According to scalar-relativistic CCSD(T), the titanium–tellurium neutral-atom pair in isolation (energies in the center-of-mass system, collision at zero impact parameter, lowest state found) (remark: not checked against measurements) has a r_min(E = 3000 eV) of 0.4256 Å.
At the scalar-relativistic ωB97M-V level, an isolated pair of neutral He and Ni atoms (lowest electronic state found, head-on collision, by centre-of-mass energy) (remark: not checked against measurements) shows a r_min(E = 1 eV) of 1.470 Å, a r_min(E = 3 eV) of 1.178 Å, a r_min(E = 10 eV) of 0.948 Å, a r_min(E = 30 eV) of 0.747 Å, a r_min(E = 100 eV) of 0.527 Å and a r_min(E = 300 eV) of 0.3614 Å.